[rev-vdW-DF2] CH₃NH/Mo(111) adsorption system (remark: this method missed its lab check): E_form (ref. CH₄(g), NH₃(g), H₂(g)) = -0.33 eV
[r²SCAN] near-interface oxygen vacancy in a-SiO₂/a-InGaZnO₄, structural model 2, 4.2 Å from interface 1 on the amorphous InGaZnO₄ side, bonded to 3 Ga atoms, EF at the valence-band top of amorphous InGaZnO₄, relative to molecular O₂ (remark: one site in one model; not checked against measurements): formation energy (q = +1) = 3.36 eV, formation energy (q = 0) = 4.61 eV
[HSE06 (relaxed in HSE06)] one Cl atom replacing one O atom in a-InGaZnO₄ cooled at a rate of 3 K ps⁻¹, site-averaged, EF at the CBM, relative to ½Cl₂ and ½O₂ (remark: a learned potential made the glass; not checked against measurements; some of its traps are shallow in r2SCAN, and may ionise in a larger cell): defect formation energy, q = -1 = 3.40 eV
[r2SCAN+rVV10//rev-vdW-DF2] Ti(cyclo[CCHCHCHCH]) adsorbed on Si-terminated C54-TiSi2(111) precovered with 8.8 Si per nm², 1.36 nm² of surface per periodic cell (remark: the same calculation in rev-vdW-DF2 missed its lab check on clean surfaces): E_f [reference phases: Ti(s), CH₄(g), H₂(g)] = 3.77 eV, adsorption energy relative to that on the clean surface (positive = destabilized) = -0.84 eV
[optB88-vdW//rev-vdW-DF2] CHOH adsorbed on N-terminated ε-TaN(10-11) (remark: the same calculation in rev-vdW-DF2 missed its lab check; some starts fell apart, so it may be short-lived): E_form (ref. CH₄(g), H₂O(g), H₂(g)) = 0.34 eV
[rev-vdW-DF2] CCHCHCHCHC/Ru(101̄1) adsorption system (remark: this method missed its lab check): formation energy (reference species: CH₄(g), H₂(g)) = 4.13 eV
[HSE] Cl interstitial in amorphous In-Ga-O (In:Ga = 3:1), at a site where it rests at charge -1 as a chloride ion, with Cl bonded to In at 2.58 Å, In at 2.63 Å, In at 2.69 Å, In at 2.95 Å, Fermi level at the conduction band minimum, against ½Cl2 (remark: a learned potential made the glass; not checked against measurements; one site in one model; includes a lasting rearrangement of the glass): defect formation energy, q = -1 = -0.04 eV
[rev-vdW-DF2] incoming O atom adsorbed on Rh(211) with 15.0 O per nm² already on the surface, 1.07 nm² of surface per periodic cell (remark: this method missed its lab check on clean surfaces; the search may have missed a lower arrangement of the layer): formation energy (reference species: H₂O(g), H₂(g)) = 1.96 eV, adsorption energy relative to that on the clean surface (positive = destabilized) = 1.87 eV
[HISS] a-In₂O₃:O_i, at a site where it rests at charge 0 as a peroxide ion, with O bonded to In at 2.24 Å, In at 2.37 Å, In at 2.47 Å, and O bonded to In at 2.28 Å, In at 2.29 Å, In at 2.31 Å, Fermi level at the conduction band minimum, against ½O2 (remark: a learned potential made the glass; not checked against measurements, and a related check on crystals missed; one site in one model): defect formation energy, q = 0 = 0.51 eV, defect formation energy, q = -2 = -1.14 eV
[r2SCAN+rVV10//rev-vdW-DF2] Ir(EtCp) adsorbed on Ir(111) (remark: the same calculation in rev-vdW-DF2 missed its lab check): E_f [reference phases: Ir(s), CH₄(g), H₂(g)] = 6.41 eV
[r2SCAN+rVV10//rev-vdW-DF2] PF2 adsorbed on Si-terminated MnP-type RhSi(011) (axes b < a < c) (remark: the same calculation in rev-vdW-DF2 missed its lab check): E_form (ref. HF(g), PH₃(g), H₂(g)) = -1.96 eV
[optB88-vdW//rev-vdW-DF2] cyclo[CH(SiH)CHCHCHCH] adsorbed on Si-terminated TaSi2(10-12) (remark: the same calculation in rev-vdW-DF2 missed its lab check): E_form (ref. SiH₄(g), CH₄(g), H₂(g)) = 4.56 eV
[r2SCAN+rVV10//rev-vdW-DF2] CH₂C(CH₂)NC(CH₃)NC(CH₂)CH₂ on Ni-terminated δ-Ni₂Si(100), axes b < a < c (remark: the same calculation in rev-vdW-DF2 missed its lab check): E_form (ref. CH₄(g), NH₃(g), H₂(g)) = 8.26 eV
[r²SCAN] substitutional chlorine impurity (Cl_O) in amorphous In-Ga-Zn-O of composition In:Ga:Zn = 2:1:2, O site, original bond lengths Zn–O 1.88 Å, Ga–O 2.07 Å, In–O 2.16 and 2.34 Å, EF at the CBM, referenced to ½Cl₂ and ½O₂ (remark: a learned potential made the glass; not checked against measurements; one site in one model): defect formation energy, q = +1 = 1.76 eV
[HSE] fluorine incorporated in place of oxygen in an amorphous In-Zn-O network (In-to-Zn ratio of 2 to 1), O site initially coordinated by four In (2.13, 2.17, 2.18, 2.24 Å), Fermi level at the CBM, chemical potentials from ½F₂ and ½O₂ (remark: a learned potential made the glass; not checked against measurements; one site in one model): defect formation energy, q = +1 = -1.61 eV
[RPBE//rev-vdW-DF2] adsorbed CH₃CNCH₃ on Al/Sc-terminated Al₃Sc(111) (remark: the same calculation in rev-vdW-DF2 missed its lab check): E_form (ref. CH₄(g), NH₃(g), H₂(g)) = 3.46 eV
[DD-PBE0] nitrogen incorporated in place of oxygen in an amorphous Ga-Zn-O network (Ga-to-Zn ratio of 1 to 5), O site initially coordinated by four Zn (1.89, 1.94, 1.96, 2.19 Å), Fermi level at the CBM, chemical potentials from ½N₂ and ½O₂ (remark: a learned potential made the glass; not checked against measurements, and a related check on crystals missed; a single hole may be bound too weakly; one site in one model): defect formation energy, q = 0 = 4.48 eV
[RPBE//rev-vdW-DF2] adsorbed Al(CH₃)₂Cl₂ on Al/Ir-terminated IrAl(110) (remark: the same calculation in rev-vdW-DF2 missed its lab check; some starts fell apart, so it may be short-lived): E_form using solid Al and CH₄, HCl and H₂ gases as references = -0.53 eV
[r2SCAN+rVV10//rev-vdW-DF2] Al(C₂H₅)I on the Al-terminated (001) surface of θ-phase CuAl₂ (remark: the same calculation in rev-vdW-DF2 missed its lab check): E_form using solid Al and CH₄, HI and H₂ gases as references = -0.63 eV
[r2SCAN+rVV10//rev-vdW-DF2] adsorbed CH₂CHCHCH on silicon-terminated MoSi₂(101̄1) (hexagonal polymorph) (remark: the same calculation in rev-vdW-DF2 missed its lab check): formation energy (reference species: CH₄(g), H₂(g)) = 3.83 eV
[HSE] O_i in a-In-Ga-Zn-O (In:Ga:Zn = 1:1:4), at a site where it rests at charge 0 as a peroxide ion, with O bonded to Zn at 1.94 Å, Zn at 1.94 Å, In at 2.54 Å, and O bonded to In at 2.12 Å, Zn at 2.21 Å, Fermi level at the conduction band minimum, against ½O2 (remark: a learned potential made the glass; not checked against measurements, and a related check on crystals missed; a single hole may be bound too weakly; one site in one model; a lower form of another sort isn't counted): defect formation energy, q = -1 = 0.37 eV
[HSE06 (relaxed in HSE06)] self-trapped holes (a peroxide at charge +2) in amorphous In-Ga-Zn oxide (In:Ga:Zn = 5:1:6), on atoms within a few Å of an O site at the top of the valence band, originally bonded to Zn at 1.87 Å, Zn at 1.87 Å, Zn at 1.93 Å, Fermi level at the conduction band minimum, against the perfect film (remark: a learned potential made the glass; not checked against measurements, and a related check on crystals missed; one site in one model): defect formation energy, q = +2 = 2.91 eV
[rev-vdW-DF2] AlCp adsorbed on Al-terminated γ-TiAl(110) (remark: this method missed its lab check): formation energy (against AlCp(g)) = -2.02 eV, E_f [reference phases: Al(s), CH₄(g), H₂(g)] = 4.70 eV
[HSE] Cl on O's site in amorphous In-Ga-Zn oxide (In:Ga:Zn = 1:2:1), at an O site originally bonded to Zn at 1.93 Å, Zn at 1.94 Å, Zn at 2.01 Å, Ga at 2.02 Å, Fermi level at the conduction band minimum, against ½Cl2 and ½O2 (remark: a learned potential made the glass; not checked against measurements; one site in one model): defect formation energy, q = +1 = 0.84 eV, defect formation energy, q = -1 = 3.15 eV